Q: What does MACE-MPA-0 (machine-learned potential) give for LaCeH6 in R-3m (+3% biaxial strain in the (11-20) plane)?
A: The volume is 10.8 Å³/atom.